trigonal Nb₂Ti₃S₂Se₈ (P3m1, #156) by r2SCAN+rVV10 → ρ 5.280 g cm⁻³, ⟨dNN⟩ 2.536 Å, a-axis lattice constant 3.497 Å, c 30.45 Å, avg. NN distance at the Ti site (6 neighbors) 2.525 Å
trigonal Y₃PtLi₂ (P-3m1, #164) by r2SCAN meta-GGA → ρ 5.780 g cm⁻³, ⟨dNN⟩ 3.052 Å, a-axis lattice constant 5.010 Å, c 6.287 Å, avg. NN distance at the Li site (14 neighbors) 3.305 Å
tetragonal Hf₃Au (P4/mmm, #123) by r2SCAN meta-GGA → ρ 14.77 g cm⁻³, a-axis lattice constant 3.185 Å, avg. NN distance at the Hf site (12 neighbors) 3.101 Å
tetragonal MoPt₃Si₂ (P4/mmm, #123) by r2SCAN meta-GGA → ρ 14.12 g cm⁻³, ⟨dNN⟩ 2.639 Å, a-axis lattice constant 2.837 Å, c 10.77 Å, Pt-site bond distance averaged over the first neighbor shell 2.768 Å
tetragonal BaMg₂Cd₃ (P4/mmm, #123) by r2SCAN meta-GGA → ρ 5.647 g cm⁻³, ⟨dNN⟩ 3.130 Å, a-axis lattice constant 3.659 Å, c 11.49 Å, Cd-site bond distance averaged over the first neighbor shell 3.082 Å
Co2Cu7 (P-31m) by r2SCAN meta-GGA → ρ 9.181 g cm⁻³, ⟨dNN⟩ 2.500 Å, a-axis lattice constant 4.334 Å, c 6.255 Å, avg. NN distance at the Co site (12 neighbors) 2.519 Å
orthorhombic TlNaBi₂Ti₄O₁₂ (Amm2, #38) by HSE06 hybrid DFT → ρ 6.314 g cm⁻³, ⟨dNN⟩ 1.951 Å, a-axis lattice constant 7.563 Å, b lattice parameter 7.534 Å, c 9.498 Å, avg. NN distance at the Tl site (12 neighbors) 2.991 Å
Mg3HgS4 (Pmm2) by HSE06 hybrid DFT → ρ 3.564 g cm⁻³, ⟨dNN⟩ 2.460 Å, a-axis lattice constant 4.059 Å, b lattice parameter 8.092 Å, c 5.699 Å, avg. NN distance at the Mg site (4 neighbors) 2.451 Å
V3Ta2Al (P4/mmm) by r2SCAN meta-GGA → ρ 9.839 g cm⁻³, ⟨dNN⟩ 2.698 Å, a-axis lattice constant 3.199 Å, c 8.936 Å, avg. NN distance at the Ta site (14 neighbors) 2.899 Å
tetragonal Y₅NiS₄ (I4/m, #87) by GGA-PBEsol → ρ 5.106 g cm⁻³, ⟨dNN⟩ 2.715 Å, a-axis lattice constant 8.643 Å, c 5.498 Å, avg. NN distance at the S site (6 neighbors) 2.745 Å
ZrNi4In (F-43m) by GGA-PBEsol → ρ 9.187 g cm⁻³, ⟨dNN⟩ 2.553 Å, a-axis lattice constant 6.831 Å, avg. NN distance at the Zr site (16 neighbors) 2.864 Å
Ga3Al5N7P (P3m1) by r2SCAN meta-GGA → ρ 4.200 g cm⁻³, ⟨dNN⟩ 1.936 Å, a-axis lattice constant 3.204 Å, c 21.04 Å, Ga-site bond distance averaged over the first neighbor shell 1.961 Å
orthorhombic Zr₃Ir₂Cu (Cmmm, #65) by r2SCAN meta-GGA → ρ 11.32 g cm⁻³, ⟨dNN⟩ 2.831 Å, a-axis lattice constant 4.571 Å, b lattice parameter 13.79 Å, c 3.360 Å, avg. NN distance at the Ir site (8 neighbors) 2.847 Å
MgZnHg4S2Se4 (Cm) by HSE06 hybrid DFT → ρ 6.633 g cm⁻³, ⟨dNN⟩ 2.496 Å, a-axis lattice constant 7.291 Å, b lattice parameter 12.69 Å, c 6.886 Å, angle between the a and c axes of the conventional cell 89.99 °
tetragonal CuIn₃As₂S₂ (P-4m2, #115) by GGA-PBEsol → ρ 5.314 g cm⁻³, ⟨dNN⟩ 2.481 Å, a-axis lattice constant 4.148 Å, c 11.30 Å, avg. NN distance at the Cu site (4 neighbors) 2.334 Å
Cd2Ge3 (C2/m) by GGA-PBEsol → ρ 7.258 g cm⁻³, ⟨dNN⟩ 2.730 Å, a-axis lattice constant 5.990 Å, b lattice parameter 5.060 Å, c 6.688 Å, angle between the a and c axes of the conventional cell 92.20 °
rhombohedral WRuCoAl₉ (R3, #146) by GGA-PBEsol → ρ 5.640 g cm⁻³, ⟨dNN⟩ 2.583 Å, a-axis lattice constant 4.854 Å, c 25.39 Å, avg. NN distance at the W site (12 neighbors) 2.767 Å
monoclinic SiH₄ (monosilane) (C2/c, #15), 2 GPa by HSE06+D3 → ρ 1.031 g cm⁻³, ⟨dNN⟩ 1.477 Å, minimum distance from H to its nearest neighbors 1.476 Å, maximum distance from H to its first-shell neighbors 1.478 Å
cubic SrCaFeGeO₆ (F-43m, #216) by r2SCAN meta-GGA → ρ 5.327 g cm⁻³, ⟨dNN⟩ 2.048 Å, a-axis lattice constant 7.601 Å, avg. NN distance at the Ge site (6 neighbors) 1.885 Å
LiCa2AgP2 (P-6m2) by GGA-PBEsol → ρ 3.624 g cm⁻³, ⟨dNN⟩ 2.668 Å, a-axis lattice constant 4.268 Å, c 7.461 Å, avg. NN distance at the Ca site (12 neighbors) 3.091 Å
Au3Ni5 (I-4m2) by GGA-PBEsol → ρ 14.22 g cm⁻³, ⟨dNN⟩ 2.571 Å, a-axis lattice constant 3.693 Å, c 15.14 Å, avg. NN distance at the Au site (12 neighbors) 2.653 Å
rhombohedral Ga₄PBi₃ (R3m, #160) by r2SCAN meta-GGA → ρ 6.727 g cm⁻³, ⟨dNN⟩ 2.597 Å, a-axis lattice constant 4.336 Å, c 42.61 Å, avg. NN distance at the P site (4 neighbors) 2.523 Å
Nb4W2AgCu (R-3m) by r2SCAN meta-GGA → ρ 11.28 g cm⁻³, ⟨dNN⟩ 2.749 Å, a-axis lattice constant 4.557 Å, c 22.37 Å, avg. NN distance at the Ag site (8 neighbors) 2.822 Å
orthorhombic Lu₃Si₅N₉O (Pbcm, #57) by HSE06 hybrid DFT → ρ 6.431 g cm⁻³, ⟨dNN⟩ 1.804 Å, a-axis lattice constant 4.932 Å, b lattice parameter 16.06 Å, c 10.53 Å, avg. NN distance at the Lu site (6 neighbors) 2.390 Å
trigonal Ga₄N₂AsSb (P3m1, #156) by GGA-PBEsol → ρ 6.198 g cm⁻³, ⟨dNN⟩ 2.184 Å, a-axis lattice constant 3.255 Å, c 14.70 Å, Ga-site bond distance averaged over the first neighbor shell 2.154 Å
rhombohedral Zn₂SbMn₃O₈ (R-3m, #166) by r2SCAN meta-GGA (remark: not the ground state) → ρ 5.591 g cm⁻³, ⟨dNN⟩ 2.002 Å, a-axis lattice constant 6.030 Å, c 15.43 Å, avg. NN distance at the Mn site (6 neighbors) 2.121 Å
Ba2ScAuS6 (Fm-3m) by r2SCAN meta-GGA → ρ 4.913 g cm⁻³, ⟨dNN⟩ 2.642 Å, a-axis lattice constant 9.859 Å, avg. NN distance at the S site (2 neighbors) 2.465 Å
tetragonal IrCo₂Pd₂ (P4/n, #85) by r2SCAN meta-GGA → ρ 12.98 g cm⁻³, ⟨dNN⟩ 2.570 Å, a-axis lattice constant 5.994 Å, c 7.447 Å, avg. NN distance at the Pd site (12 neighbors) 2.717 Å
tetragonal VGe₂ (vanadium digermanide) (I4/mmm, #139) by r2SCAN meta-GGA → ρ 7.506 g cm⁻³, ⟨dNN⟩ 2.638 Å, a-axis lattice constant 3.259 Å, c 8.175 Å, minimum distance from V to any other atom 2.653 Å
tetragonal Ti₂AlCN₂ (I4mm, #107), 8 GPa by r2SCAN meta-GGA → ρ 4.932 g cm⁻³, ⟨dNN⟩ 2.067 Å, avg. NN distance at the Al site (6 neighbors) 2.074 Å
tetragonal RuNiPt₆ (I4/mmm, #139) by r2SCAN meta-GGA → ρ 18.96 g cm⁻³, ⟨dNN⟩ 2.684 Å, a-axis lattice constant 3.850 Å, c 15.71 Å, avg. NN distance at the Ru site (12 neighbors) 2.688 Å
rhombohedral Na₂ZnSnCl₆ (R3, #146) by GGA-PBEsol → ρ 3.021 g cm⁻³, ⟨dNN⟩ 2.545 Å, a-axis lattice constant 6.814 Å, c 18.16 Å, avg. NN distance at the Zn site (6 neighbors) 2.468 Å